Calculated properties

PBEsol + Landauer transport predicts that W solute at the Σ7(0001) twist GB in hcp Ru (substituting for Ru, 0.75 solute atoms per nm²) (remark: the same calculation in r2SCAN missed its lab check on pure metals' clean boundaries; may not be converged) has a Δγ_GB (specific resistance change from the clean GB) of 0.013 fΩ m², an areal resistance of 0.638 fΩ m², an average electron reflection coefficient of 51.7 % and a Landauer conductance divided by cross-sectional area of 0.8099 ×10¹⁵ S/m².
PBEsol + Landauer transport predicts that Co substituting for Mo at the (112)[1-10] symmetric tilt grain boundary in C11b MoSi2 (2.44 solute atoms per nm²) (remark: the same calculation in r2SCAN missed its lab check on pure metals' clean boundaries; the functionals differ widely on the added resistance; may not be converged; sensitive to the cell, as the crystal has few channels) has a Δγ_GB (specific resistance change from the clean GB) of 0.4 fΩ m², an areal resistance of 14.1 fΩ m², an average electron reflection coefficient of 67.1 % and a Landauer conductance divided by cross-sectional area of 0.04746 ×10¹⁵ S/m².